DFT results

| Formula | Symmetry | Case | Functional | Remark | Top optical phonon [cm-1] |
|---|---|---|---|---|---|
| τ-MnAl | P4/mmm | -1.6% biaxial strain in the (110) plane | GGA-PBEsol | without LO-TO splitting | 357 |
| IrGaO4 | I41md | - | SevenNet-l3i5 (machine-learned potential) | without LO-TO splitting | 707 |
| cubic sodium zinc antimonide | F-43m, No. 216 | - | MACE-MPA-0 (machine-learned potential) | without LO-TO splitting | 203 |
| tetragonal Pt3Ir5 | P4/mmm, No. 123 | - | MACE-MPA-0 (machine-learned potential) | without LO-TO splitting | 181 |
| In2TlAl2Sb5 | Imm2 | at 3 GPa | GGA-PBEsol | without LO-TO splitting | 327 |
| orthorhombic Sc2RbCl7 | Cmmm, No. 65 | biaxially strained by +1.5% in the (001) plane | GGA-PBEsol | without LO-TO splitting | 278 |
| tetragonal LuTeCl | P4/nmm, No. 129 | - | HSE06 hybrid DFT | without LO-TO splitting | 279 |
| Zr2RuSi2 | Immm | -0.5% uniaxial strain along [001] | r2SCAN meta-GGA | without LO-TO splitting | 430 |
| cubic Ag7Ir | Fm-3m, No. 225 | +3% biaxial strain in (001), no Poisson relaxation | r2SCAN meta-GGA | without LO-TO splitting | 158 |
| Mg4NiRh | Cmmm | -1% biaxial strain in the (010) plane | r2SCAN meta-GGA | without LO-TO splitting | 321 |
| cubic Ru4ZrMg | F-43m, No. 216 | biaxially strained by +1% in the (001) plane | PET-OMAD-S (machine-learned potential) | without LO-TO splitting | 303 |
| wurtz-stannite Cu2CdSiS4 | - | keeping the MnCu2SiS4 lattice | r2SCAN meta-GGA | without LO-TO splitting | 541 |